Simulation summary

r2SCAN on r2SCAN+rVV10 geometries gives a surface Mo atom (bonded to 10 Mo, and to 2 O of the adsorbate; 0.2 Å above the adsorbate-free surface's top heavy atom) beside intact adsorbed Ru(acac)3 on bare Mo(110) slab (adsorbate coverage of 0.65 per nm²) (remark: partly dissociated, with a bond stretched by over 18%; at best metastable, as a reacted form is lower) a ground-state q_Bader(Mo) of 0.29 e and a Bader charge of Mo with the core hole (hole charge included) of -0.12 e.

r2SCAN predicts that an extra Mo atom in amorphous TeO2 (charge 0, mean over cells) (remark: a learned potential made the glass) has a q_Bader(Mo) at the starting point of migration of 2.81 e, a total magnetization at the starting point of the migration path of 0.0 μB, a shortest interatomic distance to Mo in the initial state of migration of 1.75 Å and an E_strain(IS) of the amorphous host, migration of 14.72 eV.